Simulation summary

formula & symmetry & theory & calculated spin-orbit-corrected direct band-gap energy [eV] \\
\hline
Cu$_2$O$_4$Ra & I4$_1$/a & r2SCAN & 0.92 \\
O$_4$SeTe & Pmmn & r2SCAN+rVV10 & 3.30 \\
H$_6$PtSr$_2$ & Cmce & r2SCAN & 1.51 \\
O$_{13}$P$_2$Sn$_8$ & C2/m & r2SCAN & 2.59 \\
K$_2$PbTe$_6$Th$_2$ & C2/m & r2SCAN+rVV10 & 2.13 \\
Ti3Au4Sn4 & I-42m & r2SCAN & 0.83 \\
Cs$_2$Po$_2$Pt & Immm & r2SCAN+rVV10 & 1.11 \\